DFT results

## the gas-phase protolysis Ga(C2H5)2F + HF → Ga(C2H5)F2 + C2H6
ωB97X-D3(BJ) results
Ga-F bond length in the first product (bond formed by the reaction): 1.75 Å
Mayer bond order of the new Ga-F bond in the first product: 0.98
partial atomic charge (Hirshfeld) on Ga in product 1: 0.67 e
length of the newly formed H–C bond in the second product: 1.10 Å
Mayer bond order (MBO) of the newly formed H–C bond in the second product: 0.98

## entrance-channel complex of the protolysis GaF3(g) + HN(CH3)2(g) → Ga(N(CH3)2)F2(g) + HF(g), spin multiplicity 1
ωB97X-D3(BJ) results
Ga–F separation for the bond that undergoes scission in the reaction: 1.77 Å
MBO(Ga–F) for the bond broken during the reaction: 0.96
H–N separation for the bond that undergoes scission in the reaction: 1.02 Å
MBO(H–N) for the bond broken during the reaction: 0.95
Ga-N bond distance (bond that forms during the reaction): 2.03 Å
Mayer bond order of the Ga–N bond formed in the reaction: 0.57